Formula & Symmetry & Case & Functional & Remark & Result \\
\hline
vacuum-separated ZrO₂ (101) slab containing 6 cation planes and constructed from the tetragonal structure (space group P42/nmc) & - & indexed on a 3.6 × 3.6 × 5.2 Å cell, bare, doped with 2 Sc for Zr and 1 O vacancy per 45 Å² cell, dopants in the second cation layer & r2SCAN+rVV10 & not checked against measurements; the doped film is only metastable; the k-mesh can miss a band edge & ionization energy of the surface near the dopants 6.22 eV; ionization energy (IE) on the side opposite the dopants 7.14 eV; electron affinity (E_vac − E_C), near-dopant face 1.96 eV; electron affinity E_ea of the film face away from the dopants 2.88 eV; calculated VBM–CBM gap (counting any surface states) 4.3 eV \\
amorphous SiO2 with 4.1 OH per nm² & - & band of the O-H stretch of hydrogen-bonded OH bonded to Si (the lower in wavenumber of 2 such; one mode per cell) at the reacting site before the step O-H* + O-Hf(OH)3* → (O)2Hf(OH)2* + H2O (earlier: HfCl4 binds at O-H and loses Cl as HCl, then H2O replaces the grafted group's Cl with OH, releasing HCl (three times)), 1.5 nm² cell & DFT-PBEsol & not checked against measurements; one small patch, and a learned potential made the glass & I_IR per cell (E ⊥ surface) 600 km/mol \\
non-crystalline In–Ga–Zn oxide with [In]:[Ga]:[Zn] = 5:1:6 & - & Zn atom (bonded to 4 O; to 5 O without the defect; 3.68 Å from the defect) at an O vacancy (charge 0; the missing O was bonded to 4 Zn; nearest metals Zn at 1.6 Å, Zn at 1.6 Å, Zn at 1.7 Å, Zn at 2.1 Å and Ga at 3.5 Å) & DFT-r2SCAN & such values missed their lab check; a learned potential made the glass & C_Q(⁶⁷Zn) -17.3 MHz; quadrupolar asymmetry parameter η_Q 0.57 \\
La_Si near the a-La₂O₃/a-SiO₂ interface & - & 0.6 Å into the amorphous SiO2 from interface 1, at a site bonded to 4 O, Fermi level at the VBM of amorphous La2O3, against double hcp La and Si & DFT-r2SCAN & one site in one model; not checked against measurements & formation energy, charge state -1 1.49 eV \\
MoO₂I adsorbate on Mo(111) & - & - & detailed balance with unit sticking on rev-vdW-DF2 & this method missed its lab check on binding energies; a pose with a barely broken bond is lower; some starts fell apart, so it may be short-lived & log10(k_des/s⁻¹) at 200 °C -55.5; log10(k_des/s⁻¹) at 300 °C -42.5; log10(k_des/s⁻¹) at 400 °C -33.4 \\
Bi3SbTe6 & R-3m & Si on Te's site, an ordered alloy, on the 6c site with 3 Bi neighbours at a mean 3.07 Å & DD-RSH-CAM & - & nearest-neighbour distance d_NN of Si (neighbour: Te), charge +4 2.59 angstrom; silicon displacement from the lattice site in the +4 charge state 2.24 angstrom; nearest-neighbour distance d_NN of Si (neighbour: Te), charge 0 2.65 angstrom; silicon displacement from the lattice site in the 0 charge state 0.21 angstrom; nearest-neighbour distance d_NN of Si (neighbour: Bi), charge -2 2.81 angstrom; silicon displacement from the lattice site in the -2 charge state 0.20 angstrom \\
adsorbed SiH₂I on NiSi(111) (mixed Ni/Si termination, I precoverage 5.2 nm⁻²) & - & 1.16 nm² cell & RPBE//rev-vdW-DF2 & the same calculation in rev-vdW-DF2 missed its lab check on clean surfaces; an adsorbed state may be short-lived & formation energy taking SiH₄(g), HI(g) and H₂(g) as reference states 0.48 eV; change in adsorption energy relative to the clean surface (positive = weaker binding) 1.64 eV \\
GaAs(110) slab with a single H adsorbed on every top-layer As and a single OH on every top-layer Ga & - & band of the symmetric Si-C stretch of CH3 bonded to Si (one mode per cell) at the reacting site after the step O-H* + SiMe3(NMe2) → O-SiMe3* + HNMe2, 1.4 nm² cell & DFT-PBEsol & not checked against measurements; the product may have lower forms & I_IR per cell (E ⊥ surface) 0.0 km/mol \\
the reaction Ir(CH2CHCHCH2)(Cp)* → Ir(Cp)* + CH2CHCHCH2* on Ir(100) & - & - & harmonic transition-state theory on RPBE//rev-vdW-DF2 & the path may rise further; only an estimate, as no saddle converged; the reactant is unbound in this method, so this means little & 200 °C forward rate constant, log10(k/s⁻¹) -4.6; 300 °C forward rate constant, log10(k/s⁻¹) -1.5; 400 °C forward rate constant, log10(k/s⁻¹) 0.7 \\
H-terminated Si(110) (apart from the reaction site) & - & gain peak (mostly the symmetric B-H stretch of BH2 bonded to two Ge) in the infrared difference spectrum (after less before, reacting groups only, field normal to the surface, 20 cm-1 line width) of the step B2H6(g) → BH3* + BH3(g) (at two bonded surface atoms (bare Ge and bare Ge)), 1.3 nm² cell & r2SCAN+rVV10 & not checked against measurements; the product may have lower forms & IR intensity gain per cell, expressed as a single line of equal peak height 19 km/mol \\
6-layer WSe₂ stacked AbA BcB AbA BcB CaC BcB from bottom to top & - & sites lettered from the bottom, anions in capitals & DFT (LDA) & not checked against measurements & calculated VBM–CBM gap 0.9 eV \\
LiF(100) & - & reaction Li(acnac)* → Li vacancy + Li(acnac)(g) (acnac = 4-iminopent-2-en-2-olate) at a top Li atom (originally bonded to 5 F), 1.18 nm² cell & rev-vdW-DF2//r2SCAN+rVV10 & not checked against measurements & E_des of the etch product 2.11 eV \\
single Sc atom on freestanding 1T-HfS₂ monolayer with two S vacancies at nearest sites on opposite faces & - & - & rev-vdW-DF2 on r2SCAN+rVV10 geometries & the same calculation in r2SCAN+rVV10 missed its lab check & saddle-point energy for passing through, measured from the free-atom limit -3.03 eV; E_TS for penetration vs. adatom on the pristine sheet 1.38 eV \\
hydroxyl-covered (0001) face of alpha-Al₂O₃ bearing 15.3 bridged OH groups per square nanometre & - & N atom (in C4H13AlNO; bonded to 3 C and Al) of the adsorbed product of the step O-AlH2(NEtMe2)* + H2O → O-AlH(OH)(NEtMe2)* + H2 (earlier: AlH3(NEtMe2) binds at O-H and loses H as H2), coverage 0.73 per nm² & PBEsol ΔSCF on r2SCAN+rVV10 geometries & not checked against measurements; the product may have lower forms & core-level N 1s binding-energy shift (relative to N bonded to 3 C and Al in gaseous AlH3(NEtMe2)) -2.18 eV \\
the second transition state in the aqueous cleavage of the Si-Si bond of SiH3-SiH3 (a cluster model of silicon) by OH⁻ & - & 1 further explicit water, etchant at 1 mol/L, associative path; at this point: Si-Si breaks & B3LYP-D4/C-PCM & - & length of the Si–Si bond to the leaving group 2.720 angstrom; magnitude of the imaginary vibrational frequency 109 1/cm \\
hydroxylated m-HfO₂(1̄11) surface (OH coverage: 2.3 nm⁻² terminal, 2.3 nm⁻² bridging) & - & band of the Hf-O stretch of OH bonded to two Hf (mixed with the bend of OH bonded to two Hf; the higher in wavenumber of 2 such; one mode per cell) at the reacting site before the step O-H* + O-HfCl3* → (O)2HfCl2* + HCl (earlier: HfCl4 binds at O-H and loses Cl as HCl), 1.3 nm² cell & rev-vdW-DF2 & such values missed their lab check in r2SCAN+rVV10; less sure, as it couples to atoms that were held & harmonic frequency ω 592 1/cm \\